DFT results

Q: What does RPBE give for a Si dangling bond (backed by three Si, a model of the Pb1 centre) near the interface of Si(001)/Si4O5N2 system (1.0 Å into the Si from interface 2, total charge 0, reaction: Si• + H2 → Si-H + H) (remark: one path at one site in one model; the released atom ends up bonded, not free; the same calculation in HSE06 missed its lab check)?
A: The initial-state energy on the reaction path, measured from the bare neutral dangling bond and isolated H2 is 0.70 eV, the relative energy of the transition state (zero: separated neutral dangling bond and H2 gas molecule) is 1.56 eV, the FS energy referenced to the separated reactants, neutral dangling bond and gas-phase H2 is 1.11 eV and the reaction energy at infinite separation of reactants and products is 1.47 eV.

Q: What does LC-ωPBE give for a Si dangling bond (backed by two Si and one Ge, a model of the Pb1 centre) near the interface of Si0.75Ge0.25(001)/SiO2 interface with Si0.75Ge0.25 pseudomorphically strained to Si (1.0 Å into the Si0.75Ge0.25 from interface 1, total charge 0, reaction: Si• + H2 → Si-H + H) (remark: one path at one site in one model; the same calculation in HSE06 missed its lab check)?
A: The initial-state energy on the reaction path, measured from the bare neutral dangling bond and isolated H2 is 0.13 eV, the relative energy of the transition state (zero: separated neutral dangling bond and H2 gas molecule) is 1.32 eV, the FS energy referenced to the separated reactants, neutral dangling bond and gas-phase H2 is 1.12 eV and the reaction energy at infinite separation of reactants and products is 1.09 eV.

Task: estimate the LC-ωPBE result for a dangling bond of Si3≡C• type near the SiO2 interface with both polar faces of 4H-SiC (model 3) (0.8 Å into the 4H-SiC from interface 2, the C face, (000-1), of 4H-SiC against SiO2, total charge 0, reaction: C• + H2 → C-H + H) (remark: one path at one site in one model; the same calculation in HSE06 missed its lab check).
Answer: initial-state energy on the reaction path, measured from the bare neutral dangling bond and isolated H2 0.26 eV, relative energy of the transition state (zero: separated neutral dangling bond and H2 gas molecule) 0.93 eV, FS energy referenced to the separated reactants, neutral dangling bond and gas-phase H2 0.23 eV and reaction energy at infinite separation of reactants and products 0.07 eV

Task: estimate the HSE result for a Si dangling bond (backed by three Si, a centre of the Pb family) near the interface of nitrogen-incorporated SiO2 on Si(001) (1.0 Å into the Si from interface 1, total charge 0, reaction: Si• + H2 → Si-H + H) (remark: one path at one site in one model; the released atom ends up bonded, not free; this method missed its lab check).
Answer: initial-state energy on the reaction path, measured from the bare neutral dangling bond and isolated H2 0.79 eV, relative energy of the transition state (zero: separated neutral dangling bond and H2 gas molecule) 1.09 eV, FS energy referenced to the separated reactants, neutral dangling bond and gas-phase H2 0.81 eV and reaction energy at infinite separation of reactants and products 1.30 eV

Task: estimate the HSE result for a dangling bond on an N atom bonded to two Si, near Si3N4/polar-GaN interfaces (4.8 Å into the amorphous Si3N4 from interface 2, the N face, (000-1), of GaN against Si3N4, total charge 0, reaction: N• + H2 → N-H + H) (remark: one path at one site in one model; not checked against measurements).
Answer: initial-state energy on the reaction path, measured from the bare neutral dangling bond and isolated H2 0.48 eV, relative energy of the transition state (zero: separated neutral dangling bond and H2 gas molecule) 0.55 eV, FS energy referenced to the separated reactants, neutral dangling bond and gas-phase H2 -0.02 eV and reaction energy at infinite separation of reactants and products -0.22 eV

Q: What does HSE give for an N dangling bond (backed by three Ga) near the interface of Al2O3 on GaN(0001) (1.1 Å into the GaN from interface 2, the N face, (000-1), of GaN against Al2O3, total charge 0, reaction: N• + H2 → N-H + H) (remark: one path at one site in one model; the start was held apart, and is no minimum; the released atom ends up bonded, not free; not checked against measurements)?
A: The initial-state energy on the reaction path, measured from the bare neutral dangling bond and isolated H2 is 0.68 eV.

Task: estimate the RPBE result for Si dangling bond with two Si and one O back bonds near the interface of Si(001) with a HfO2/SiO2 stack (0.5 Å into the Si from interface 4, the lower (001) face of Si against SiO2, total charge 0, reaction: Si• + H2 → Si-H + H) (remark: one path at one site in one model; the released atom ends up bonded, not free; the same calculation in HSE06 missed its lab check).
Answer: initial-state energy on the reaction path, measured from the bare neutral dangling bond and isolated H2 0.07 eV, relative energy of the transition state (zero: separated neutral dangling bond and H2 gas molecule) 1.14 eV and reaction energy at infinite separation of reactants and products 1.09 eV

Task: estimate the r²SCAN result for dangling bond on a silicon atom with two Si and one O nearest neighbors, in the vicinity of the Al2O3/Si(001) interface (0.6 Å into the Si from interface 1, the upper (001) face of Si against Al2O3, total charge 0, reaction: Si• + H2 → Si-H + H) (remark: one path at one site in one model; the released atom ends up bonded, not free; may include a change elsewhere in the stack; the same calculation in HSE06 missed its lab check).
Answer: initial-state energy on the reaction path, measured from the bare neutral dangling bond and isolated H2 0.13 eV, relative energy of the transition state (zero: separated neutral dangling bond and H2 gas molecule) 0.97 eV and reaction energy at infinite separation of reactants and products 1.24 eV

Task: estimate the HSE result for an N dangling bond (backed by three Ga) near the interface of Al2O3 on Al0.25Ga0.75N(0001) (1.0 Å into the Al0.25Ga0.75N from interface 2, the N face, (000-1), of Al0.25Ga0.75N against Al2O3, total charge 0, reaction: N• + H2 → N-H + H) (remark: one path at one site in one model; not checked against measurements).
Answer: initial-state energy on the reaction path, measured from the bare neutral dangling bond and isolated H2 0.58 eV, FS energy referenced to the separated reactants, neutral dangling bond and gas-phase H2 0.01 eV and reaction energy at infinite separation of reactants and products -0.29 eV

Task: estimate the HISS result for a Ge dangling bond back-bonded to three Ge atoms near the GeO2/Ge(001) interface (model 2) (2.3 Å into the Ge from interface 1, total charge 0, reaction: Ge• + H2 → Ge-H + H) (remark: one path at one site in one model; the released atom ends up bonded, not free; not checked against measurements).
Answer: initial-state energy on the reaction path, measured from the bare neutral dangling bond and isolated H2 0.09 eV, relative energy of the transition state (zero: separated neutral dangling bond and H2 gas molecule) 1.31 eV and reaction energy at infinite separation of reactants and products 1.31 eV

Task: estimate the LC-ωPBE result for an N dangling bond (backed by three Ga) near the interface of SiO2 on the polar faces of Al0.25Ga0.75N (1.0 Å into the Al0.25Ga0.75N from interface 2, the N face, (000-1), of Al0.25Ga0.75N against SiO2, total charge 0, reaction: N• + H2 → N-H + H) (remark: one path at one site in one model; not checked against measurements).
Answer: initial-state energy on the reaction path, measured from the bare neutral dangling bond and isolated H2 0.80 eV, relative energy of the transition state (zero: separated neutral dangling bond and H2 gas molecule) 1.29 eV, FS energy referenced to the separated reactants, neutral dangling bond and gas-phase H2 0.12 eV and reaction energy at infinite separation of reactants and products -0.21 eV

Q: What does RPBE give for a Si dangling bond (backed by one Ge, one O and one Si) near the interface of HfO2/SiO2 on Si0.5Ge0.5(001) strained to Si (0.4 Å into the Si0.5Ge0.5 from interface 4, the lower (001) face of Si0.5Ge0.5 against SiO2, total charge 0, reaction: Si• + H2 → Si-H + H) (remark: one path at one site in one model; the released atom ends up bonded, not free; the same calculation in HSE06 missed its lab check)?
A: The initial-state energy on the reaction path, measured from the bare neutral dangling bond and isolated H2 is 0.08 eV, the relative energy of the transition state (zero: separated neutral dangling bond and H2 gas molecule) is 1.12 eV and the reaction energy at infinite separation of reactants and products is 1.10 eV.